Computed values

[PBEsol+DMFT] Hf3Ta2RuN6 (P3m1): largest lasting moment of a d shell in the paramagnet = 0.078 μB, largest instantaneous moment of a d shell = 1.503 μB, mass enhancement of the quasiparticles = 1.041
[PBEsol+DMFT] NiCr2TiSe6 (R3): largest lasting moment of a d shell in the paramagnet = 3.154 μB, largest instantaneous moment of a d shell = 3.382 μB
[PBEsol+DMFT] MnAu14Sn (P4/mmm): largest lasting moment of a d shell in the paramagnet = 3.895 μB, largest instantaneous moment of a d shell = 3.964 μB
[PBEsol+DMFT] rhombohedral Al2 Co2 Ti1 (No. 160), -2% axial strain in the [0001] direction: largest lasting moment of a d shell in the paramagnet = 0.383 μB, largest instantaneous moment of a d shell = 1.647 μB, mass enhancement of the quasiparticles = 1.568
[PBEsol+DMFT] rhombohedral Co1 Fe1 Sb2 Ti2 (No. 160): largest lasting moment of a d shell in the paramagnet = 0.942 μB, largest instantaneous moment of a d shell = 1.857 μB, mass enhancement of the quasiparticles = 1.838
[PBEsol+DMFT] monoclinic S8 Sn2 Ti1 V1 (No. 10), biaxial ε∥ = -1%, (001) plane: largest lasting moment of a d shell in the paramagnet = 0.893 μB, largest instantaneous moment of a d shell = 1.872 μB, mass enhancement of the quasiparticles = 1.732
[PBEsol+DMFT] rhombohedral Bi1 Fe1 Nb1 O6 Sr1 (No. 146): largest lasting moment of a d shell in the paramagnet = 3.843 μB, largest instantaneous moment of a d shell = 3.866 μB
[PBEsol+DMFT] 2H delafossite CuAlO₂, [11̄00]–[0001] shear strain: +6.75%: largest lasting moment of a d shell in the paramagnet = 0.005 μB, largest instantaneous moment of a d shell = 0.360 μB
[PBEsol+DMFT] BaLaMn2S5 (P4/mmm), +1.5% biaxial strain in the (001) plane: largest lasting moment of a d shell in the paramagnet = 3.912 μB, largest instantaneous moment of a d shell = 4.032 μB
[PBEsol+DMFT] orthorhombic Al1 Co1 Cu2 Pt2 (No. 42): largest lasting moment of a d shell in the paramagnet = 0.872 μB, largest instantaneous moment of a d shell = 1.590 μB, mass enhancement of the quasiparticles = 1.808
[PBEsol+DMFT] MgTi2O4 (Fd-3m): largest lasting moment of a d shell in the paramagnet = 0.400 μB, largest instantaneous moment of a d shell = 1.347 μB, mass enhancement of the quasiparticles = 1.739
[PBEsol+DMFT] orthorhombic Fe3 Mn4 Pd1 (No. 69): largest lasting moment of a d shell in the paramagnet = 2.689 μB, largest instantaneous moment of a d shell = 3.112 μB